DFT results

*Ti(CH3)Cl3 + *H → *TiCl3 + *CH4 on the mixed Si/Ti-terminated Ti5Si3(0001) surface; optB88-vdW//rev-vdW-DF2 (remark: this method puts whole depositions too far uphill; the program warned about an electronic state); reaction energy E_rxn, non-interacting separate adsorbates -0.09 eV
wurtzite AlN, vacancy–silicon complex (V_Al–Si_Al), net magnetization 1 μB (q = -1), 0 μB (q = -2), metastable geometry for q = -1; HSE06 (remark: such values missed their lab check); energy released on relaxing charge state -1 from the equilibrium geometry of charge state -2 to its own 0.69 eV; Huang–Rhys factor on the q = -1 potential energy surface, starting from the q = -2 structure 11; 1D effective phonon energy ħΩ, charge -1, -1/-2 CCD 52 meV; energy released on relaxing charge state -2 from the equilibrium geometry of charge state -1 to its own 0.84 eV; Huang–Rhys factor on the q = -2 potential energy surface, starting from the q = -1 structure 13; 1D effective phonon energy ħΩ, charge -2, -1/-2 CCD 56 meV
a 5-atom Sn cluster on monolayer 1T-HfS2, lowest form found, unreacted with the surface; r²SCAN+rVV10 (remark: this method missed its lab check); energy gain per atom on clustering of isolated adatoms (positive if clustering is favorable) 0.64 eV; detachment energy of one atom to an isolated adatom 0.58 eV; per-atom atomization energy of the supported cluster, to free atoms and the bare surface 2.63 eV; splitting energy into 3-atom + 2-atom adsorbed clusters 2.01 eV
(100) ScF3 at the fivefold site, ligand transfer F* + Al(CH3)3 → CH3* + AlF(CH3)2, which hands CH3 to a top Sc atom (originally bonded to 5 F), surface unit cell of 1.62 nm²; r²SCAN+rVV10; zero-point vibrational energy correction to the adsorption energy before reaction 0.05 eV; ZPVE correction to ΔE_rxn (separated products relative to separated reactants) -0.02 eV
Si0.5Ge0.5(100)(2×1) with two H per dimer (one on each atom), etch step (*Ge)2GeH2 → the surface without it + GeH2(g) (GeH2 leaving; once the site has reacted with 1 H2), 1.22 nm² supercell; HSE06-D3(BJ)//r²SCAN+rVV10 with a ωB97M-V cluster correction (remark: r2SCAN+rVV10 missed its lab check on desorption; one random arrangement of the alloy); reaction energy (products separated) 4.15 eV
amorphous In-Ga-Zn oxide (In:Ga:Zn = 1:4:1), O atom (neighbours Ga at 1.81 Å (which has 4 O), Zn at 1.93 Å (4 O), Ga at 2.02 Å (4 O); 2.62 Å from the defect) at interstitial H (charge -1; as H on metal; nearest metals Ga at 1.6 Å, Zn at 2.7 Å, Ga at 3.1 Å, Ga at 3.2 Å and Zn at 3.3 Å); r²SCAN ΔSCF (remark: not checked against measurements; a learned potential made the glass; usually not the lowest form at this charge; without the cell's charged background, about 0.2 eV higher per unit of positive charge); oxygen 1s core-level binding energy minus its mean value in the film without defects -0.51 eV
alpha-Al2O3, copper–gallium complex (Cu_i–Ga_Al), charge 0, spin 1/2, about C3 symmetry, nucleus: Al with 6 O at 1.87 to 1.95 Å and 1 Cu at 2.28 Å, 4.37 Å from the atom with the most spin; DD-PBE0 on HSE06 geometries (remark: this charge is never the stable one; the isotropic part lacks core polarization); ²⁷Al isotropic hyperfine coupling constant 4.86 MHz; axial part b of the aluminum-27 hyperfine interaction (A∥ = A_iso + 2b) 0.73 MHz
freestanding (101)-oriented tetragonal HfO2 (P42/nmc) thin film with a thickness of 5 cation layers, hkl in the 3.6 × 3.6 × 5.2 Å cell setting, NH-for-O substitution at 4 per 45 Å² on each face; one-shot HSE06 on r²SCAN+rVV10 orbitals and geometries (remark: not checked against measurements; the bare film is only metastable; it may have no barrier to the lower form; only metastable); energy of reaction of the bare film with NH3 to release H2O, per O replaced by NH (exothermic if negative) 1.055 eV
Mn substituting for Co at the coincidence interface of Si-terminated CoSi2(111) with Si-terminated 3C-SiC(111), lowest-energy site, one solute atom per 1.10 nm², 9:13 surface unit cell match, twist angle 13.9°, SiC strain 1.5% and 1.5%; r2SCAN (remark: an idealized interface, with no sites tried inside the SiC); solute-to-nearest-Si distance for the Mn solute 2.37 Å; solute-to-nearest-Co distance for the Mn solute 3.18 Å; Bader charge of the manganese solute 0.21 e; m_Hirshfeld of the Mn solute 2.47 μB; V_Vor(Mn solute) 13.9 Å3
the third transition state in the aqueous cleavage of the Si-Ge bond of SiF3-Ge(SiH3)3 (a cluster model of SiGe) by water, 3 further explicit waters, in pure water, associative path; at this point: H transfer; ωB97M-V/SMD//B3LYP-D4; IAO partial charge of the central Si 2.13 e; partial charge on the leaving germanium from intrinsic atomic orbital analysis -0.48 e
(100)-oriented anatase TiO2/SnO2 superlattice, 2 and 1 cation planes in turn, stress-free, space group Imma, the ideal anatase cell's axes, single domain at 0 K and fixed strain; PBEsol (remark: the same calculation in r2SCAN+rVV10 missed its lab check); average total (electronic + ionic) dielectric constant 42.7; out-of-plane static dielectric constant 40.6; static relative permittivity along the a axis 40.6; static permittivity in the b direction 66.6; static εr along c 20.8
Bi diffusion along the coincidence interface of Cu(111) with bcc Ta(110), heterointerface cell of 14:10 surface cells at 10.2°, Ta lattice strained to fit by 3.1% and -2.7%; RPBE (remark: the same calculation in r2SCAN missed its lab check; an idealized interface); segregation energy, E_seg, with respect to the most stable bulk site in Cu (negative for attraction) -0.63 eV
the reaction SiH2Cl2* → SiH2Cl* + Cl* on Si-terminated NbSi2(10-12) precovered with 6.5 Br per nm², 1.53 nm² cell; rev-vdW-DF2 (remark: not checked against measurements; the surface itself rearranges; an adsorbed state may be short-lived); reaction energy E_rxn, non-interacting separate adsorbates 0.37 eV
α-quartz O2Si, hydrogen–vacancy complex (H_i–V_O), total spin moment of 0 μB in the +1 charge state and 1 μB in the 0 charge state; HISS (remark: one charge is never the lowest (negative U); such values missed their lab check); vertical defect-to-conduction-band transition energy, initial charge 0 6.10 eV; vertical photoluminescence energy for hole capture at charge 0 2.88 eV
ALD surface step BH3* + Cl* → BH2* + HCl* on Ru(0001) with 5.9 nm⁻² of preadsorbed Cl, 1.02 nm² surface supercell; rev-vdW-DF2; TS B···H distance (bond cleavage) 1.63 Å; length of the forming H-Cl bond in the transition state 2.00 Å; magnitude of the imaginary vibrational wavenumber at the saddle point, slab kept rigid 353 cm⁻¹; transition-state net Bader charge of the adsorbate -0.28 e; zero-point energy correction to the forward activation energy -0.11 eV
amorphous In-Ga oxide (In:Ga = 3:1), O atom (bonded to 3 In at 2.02 to 2.26 Å), defect-free, quenched sample 6; LAK on r²SCAN geometries (remark: such values missed their lab check; a learned potential made the glass); ¹⁷O quadrupole coupling C_Q (eQV_zz/h) 4.86 MHz
amorphous In-Ga-Zn oxide (In:Ga:Zn = 1:2:1), Zn atom (with a share of the trapped electrons; neighbours O at 1.95, 1.97 and 2.00 Å; nearest metal In at 2.64 Å; 5.17 Å from the defect) at interstitial H (charge -1; as a hydroxyl; nearest metals In at 2.6 Å, In at 2.6 Å, Ga at 2.7 Å, Ga at 2.8 Å and Ga at 3.0 Å); r2SCAN (remark: such values missed their lab check; a learned potential made the glass; metals trap two of the electrons, and in HSE06 such forms are almost never as stable as charge +1; includes a lasting rearrangement of the glass); QCC C_Q for Zn-67 14.6 MHz; asymmetry parameter η of the electric field gradient tensor 0.44
wurtzite GaN, vacancy–beryllium complex (V_Ga–Be_Ga), charge -2, spin 1, about C1 symmetry, nucleus: N with 3 Ga at 1.92 to 1.93 Å, 3.63 Å from the atom with the most spin; HSE06; ¹⁴N isotropic hyperfine coupling constant 18.5 MHz; axial part b of the ¹⁴N hyperfine interaction (A∥ = a_iso + 2b) 19.2 MHz; ¹⁴N NQCC 4.12 MHz; ηQ 0.04; site spin magnetisation (Voronoi-cell integration) 0.845 electrons; integrated s spin density inside the atomic PAW sphere 0.024 electrons
amorphous 5:1:3 indium-gallium-zinc oxide, O atom (bonded to 2 In and 2 Zn; 3.23 Å from the defect) at an O vacancy (charge 0; the missing O was bonded to 1 In, 1 Ga and 1 Zn; nearest metals Ga at 1.4 Å, Zn at 1.6 Å, In at 2.1 Å, Zn at 3.3 Å and Zn at 3.4 Å); r2SCAN (remark: not checked against measurements; a learned potential made the glass; with the core hole its sign may differ); O 1s binding energy shift without final-state effects, relative to the O average in the defect-free film 0.10 eV; O 1s binding energy shift in the initial-state approximation, relative to the same atom without the defect -0.12 eV
SiTi [Pnma], hafnium diffusion by exchange with a vacancy, replacing titanium, paired with a titanium vacancy, with b < c < a; r2SCAN; Bader charge of Hf in the lowest-energy configuration 1.35 e; local magnetic moment on Hf in the most stable configuration 0 μB; defect relaxation volume in the ground state 2.6 Å3; shortest Hf-Si distance in the lowest-energy state 2.61 Å; shortest Hf-Ti distance in the lowest-energy state 3.18 Å
amorphous 2:3:1 indium-gallium-zinc oxide, Ga atom (bonded to 5 O; 2.53 Å from the defect) at interstitial H (charge +1; as a hydroxyl; nearest metals Zn at 2.3 Å, Zn at 2.4 Å, Ga at 2.4 Å, Ga at 2.5 Å and In at 3.0 Å); r2SCAN (remark: not checked against measurements; a learned potential made the glass; without the cell's charged background, about 0.2 eV higher per unit of positive charge; with the core hole its sign may differ); Ga 1s binding energy shift without final-state effects, relative to the Ga average in the defect-free film 0.06 eV; Ga 1s binding energy shift in the initial-state approximation, relative to the same atom without the defect 0.23 eV
N vacancy near the Si3N4/GaN interface, polar faces of GaN, 3.7 Å inside the a-Si3N4 layer, measured from interface 2 with the N-face (000-1) of GaN, site bonded to 3 Si atoms; TASK (remark: one site in one model; one charge is only metastable; the glass itself may hold the carrier; includes a wider rearrangement of the stack; not converged with the cell's size; the same calculation in HSE06 missed its lab check); thermodynamic charge transition level ε(+3/+2) referenced to the GaN valence band maximum 0.47 eV; thermodynamic charge transition level ε(+2/+1) referenced to the GaN valence band maximum 0.32 eV
reaction CH3C(CH2)O* + O* → CH3C(CH)O* + OH* on the W(110) surface; r²SCAN+rVV10//rev-vdW-DF2 (remark: not checked against measurements); reaction energy E_rxn, non-interacting separate adsorbates 0.67 eV
single interstitial Sr atom in a-HfO2, +2 charge state, average over supercells; r2SCAN (remark: a learned potential made the glass; a saddle is unconfirmed); Bader net charge qB of Sr at the top of the migration barrier 1.54 e; transition-state total magnetic moment for migration 0.0 μB; Sr nearest-neighbor distance at the top of the migration barrier 2.20 Å; distortion energy of the amorphous matrix at the saddle point for migration 6.46 eV
Al,Ti-codoped m-Hf0.5Zr0.5O2 (P21/c), 6.25% Al and 3.12% Ti per cation site, compensating V_O on 1.56% of O sites, cell and ions relaxed to zero stress, single Zr15Hf14Al2TiO63 SQS cell; r²SCAN+rVV10 (remark: not checked against measurements); Hill bulk modulus, BH 205 GPa; Hill shear modulus, GH 84 GPa
F-passivated Si(111) slab, one F per top Si atom, with 3.5 F per square nanometre adsorbed on it, removal of one surface atom as SiF3(g), surface unit cell of 1.15 nm²; rev-vdW-DF2//r²SCAN+rVV10 (remark: not checked against measurements; a rebuilt layer, which a real surface needn't reach; an upper bound); removal energy at the easiest site found, with any ligands taken from the surface 3.11 eV
Ge(100)-(2×1), with one OH and one H on each dimer, and every OH on the same side of the row, surface O atom (bonded to Ge, and to Si of the adsorbate; level with the adsorbate-free surface's top heavy atom) beside the adsorbed product of the step O-H* + Si2Cl6 → O-Si(SiCl3)Cl2* + HCl (SiCl3 = trichlorosilyl), coverage 0.78 per nm²; r²SCAN ΔSCF on r²SCAN+rVV10 geometries (remark: its lab check passed, but had no case like this; the product may have lower forms); BE(O 1s) relative to E_vac of the surface prior to adsorption (single-line experimental calibration) 536.08 eV
regular Si–O bond near the SiO2/4H-SiC interface on the polar faces, model 4, 1.4 Å into the amorphous SiO2 from interface 1, the Si face, (0001), of 4H-SiC against SiO2, total charge 0, reaction: Si-O + H2O → Si-OH + H-O; r2SCAN (remark: one path at one site in one model; not checked against measurements); Ea (forward) 1.47 eV; reverse energy barrier 0.64 eV; ΔE = E_final − E_initial 0.83 eV
amorphous oxide of In and Ga in the atomic ratio 1:2, O atom (bonded to 3 Ga; 2.56 Å from the defect) at an O vacancy (charge +2; the missing O was bonded to 2 In and 1 Ga; nearest metals Ga at 2.0 Å, In at 2.1 Å, In at 2.5 Å, In at 3.0 Å and In at 3.2 Å); r2SCAN (remark: such values missed their lab check; a learned potential made the glass); ¹⁷O quadrupole coupling C_Q (eQV_zz/h) 5.19 MHz; asymmetry parameter η of the electric field gradient tensor 0.46
Co [P6_3/mmc], isotropic in-plane tensile strain, (10-10) orientation, out-of-plane lattice spacing optimized; PBEsol (remark: past the first instability in PBEsol); lowest vibrational frequency of a small supercell biaxially strained by 8% (rigid translations removed, imaginary shown as negative) -2.34 THz; lowest vibrational frequency of a small supercell biaxially strained by 10% (rigid translations removed, imaginary shown as negative) -3.80 THz
an intermediate of the gas-phase ligand exchange ScBr3 + Al(C2H5)3 → Sc(C2H5)Br2 + Al(C2H5)2Br, singlet, with both the old and the new bonds; ωB97X-D3(BJ); Sc–Br distance (bond broken in the reaction) 2.54 Å; MBO of the Sc–Br bond that breaks in the reaction 0.74; Al–C distance (bond broken in the reaction) 2.10 Å; MBO of the Al–C bond that breaks in the reaction 0.57; Sc-C internuclear distance for the bond formed in going from reactants to products 2.28 Å; Mayer bond order (MBO) of the Sc–C bond created during the reaction 0.56
Ca-doped layered hexagonal ZnO (25% of cation sites, layers held flat), epitaxially strained to the (0001) plane of the wurtzite phase at +2% biaxial strain, single Zn36Ca12O48 SQS; HSE06 on r²SCAN+rVV10 geometries (remark: not checked against measurements); highest occupied eigenvalue with the wurtzite film's set to zero (anion alignment) 0.02 eV; conduction band minimum relative to that of the wurtzite film, aligned at the anions 0.28 eV